Formula & Symmetry & Case & Method & Result \\
\hline
CoNb2O6 & No. 60 & - & r2SCAN+U & vibrational free energy at 50 K 69 meV atom⁻¹; vibrational free energy at 100 K 68 meV atom⁻¹; vibrational free energy at 200 K 60 meV atom⁻¹; vibrational free energy at 298 K 45 meV atom⁻¹; vibrational free energy at 600 K -37 meV atom⁻¹; vibrational free energy at 1000 K -200 meV atom⁻¹ \\
Sr2Ta2O7 & No. 63 & inner-shell 1s electrons of O atoms & HSE06 & electron binding energy with the valence band edge Ev taken as zero 526.62 eV \\
Hf & No. 194 & - & r²SCAN & percentage change in lattice constant a for a volume change of 1% 0.33; percentage change in lattice constant c for a volume change of 1% 0.35 \\
Ba2InSbS5 & No. 36 & - & r²SCAN & refractive index na (E ∥ a) 2.734; refractive index for polarisation parallel to the b-axis 2.439; nc 2.438 \\